First-principles data

Task: estimate the DFT (PBE) result for a (010)-oriented TiTaNbC$_3$ surface [#44] (8.9 Å slab).
Answer: average distance from each atom to its closest neighbor 2.132 Å, film thickness (nucleus to nucleus) 6.766 Å and min. internuclear distance 2.046 Å

Task: estimate the DFT (PBE) result for a sheet of MnBi2Se2Te2 [R-3m] (1 layer).
Answer: max. atomic spin moment m$_s$ 4.225 μ_B

Q: What does PBE+D3 give for the (100) surface of lautite (CuAsS) [#62] (5.6 Å slab)?
A: The electron affinity is 4.1 eV.

Task: estimate the DFT (PBE) result for the (11-20) surface of InGaAlAs3 [P3m1] (6.2 Å film).
Answer: ionization energy 5.0 eV

Task: estimate the DFT (PBEsol) result for a (110)-oriented Ta$_2$MoCo surface [#225] (8.8 Å slab).
Answer: average distance from each atom to its closest neighbor 2.604 Å, film thickness (nucleus to nucleus) 6.520 Å and min. internuclear distance 2.518 Å

Q: What does DFT (PBEsol) give for the (001) surface of Hf3C2N [I4/mmm] (13.7 Å film)?
A: The WF is 3.3 eV.

Task: estimate the BLYP result for a (111) film of NiSi$_2$ (ca. 9 Å thick).
Answer: mean density of states in a window of roughly ±0.2 eV centred on E$_F$ 0.369 states/eV per atom

Task: estimate the r2SCAN meta-GGA result for Si-site Sb (SbSi) (site 2 of 2) in ordered Si$_{0.5}$Ge$_{0.5}$ [#186] (site fraction 1/16).
Answer: ΔE$_{sub}$ 1.0 eV

Q: What does DFT (PBEsol) give for the (100) surface of HfTiGeSi3 [C2] (6.5 Å film)?
A: The mean density of states in a window of roughly ±0.2 eV centred on E$_F$ is 0.576 states/eV per atom.

Q: What does PBE+D3(BJ) give for a sheet of MnBiSbTe$_4$ [#160] (number of layers: 1)?
A: The E$_f$ is -0.1 eV per atom.

Q: What does DFT (PBEsol) give for the (010) surface of HgP4 [P21/c] (7.8 Å film)?
A: The ionization energy is 4.8 eV.

Task: estimate the DFT (PBEsol) result for Sb-site Si (SiSb) in In$_3$P$_2$Sb [#156] (site fraction 1/4).
Answer: unit-cell parameter a 4.247 Å, c-axis lattice parameter 10.61 Å, average of the 4 shortest interatomic distances from the doping site 2.558 Å and ΔV$_{atom}$/V$_{atom}$ -2.472 %